formula & space group & system & theory & remark & surface energy per unit area [J m-2] \\
\hline
LuCuSe2 & Pnma & (011) surface & DFT-r2SCAN & - & 0.48 \\
Al$_2$Lu$_4$O$_9$ & P2$_1$/c, monoclinic & (001) slab & DFT-r2SCAN & - & 1.34 \\
paramelaconite (Cu$_4$O$_3$) & - & (100) slab & r2SCAN+U+rVV10 & - & 1.32 \\
La$_4$Si$_3$ & I$\bar{4}$3d, cubic & (310) slab & r2SCAN+rVV10 & - & 1.19 \\
Cu$_2$SiSr & Cmcm, orthorhombic & (061) slab & DFT-r2SCAN & - & 0.93 \\
CuNi$_3$Te$_4$ & C2/m, monoclinic & (112) slab, ISPIN = 1 & r2SCAN+rVV10 & - & 0.47 \\
MnCo5Ga6 & Immm & (112) surface & DFT-r2SCAN & - & 1.62 \\
GePt$_2$ & P$\bar{3}$, trigonal & (10$\bar{1}$0) slab & DFT-r2SCAN & - & 1.15 \\
B$_2$Ir$_2$La & Fddd, orthorhombic & (010) slab & DFT-r2SCAN & - & 1.60 \\
N$_7$O$_4$Ti$_9$ & P$\bar{3}$m1, trigonal & (0001) slab & DFT-r2SCAN & - & 0.04 \\
GaGe$_3$NbZr & C2, monoclinic & (100) slab & DFT-r2SCAN & - & 1.50 \\
S$_2$SbSe$_2$Sn & P$\bar{3}$m1, trigonal & (0001) slab & r2SCAN+rVV10 & - & 0.12 \\
K6Bi2O & C2/c & (221) surface & r2SCAN+rVV10 & - & 0.34 \\
vaterite-type YBO3 & C2/c & (010) surface & DFT-r2SCAN & - & 0.91 \\
CGeY$_3$ & Pnma, orthorhombic & (101) slab & DFT-PBEsol & - & 1.13 \\
Pb2PtHfSn2O12 & P2/c & (10-3) surface & DFT-r2SCAN & - & 1.34 \\
As$_2$Ca$_2$CdMgTe & R3m, rhombohedral & (0001) slab & r2SCAN+rVV10 & - & 0.76 \\
Cd3BeTe4 & P-43m & (310) surface & r2SCAN+rVV10 & perhaps lowered by a distortion & 0.50 \\
YZn$_2$ & P6/mmm, hexagonal & (10$\bar{1}$1) slab & DFT-r2SCAN & - & 1.10 \\
MgNi$_4$Zr & F$\bar{4}$3m, cubic & (210) slab, ISPIN = 1 & DFT-r2SCAN & - & 2.24 \\
ordered Hf$_{0.2}$Ti$_{0.8}$N & I4/m, tetragonal & (001) slab & DFT-r2SCAN & - & 1.49 \\
NbRbTe$_2$ & P6$_3$/mmc, hexagonal & (11$\bar{2}$0) slab & r2SCAN+rVV10 & - & 0.43 \\
AsSe$_3$Tl$_3$ & R3m, rhombohedral & (31$\bar{4}$2) slab & r2SCAN+rVV10 & - & 0.34 \\
Fe2TiSi & Fm-3m & (311) surface, no spin & DFT-PBEsol & - & 3.60 \\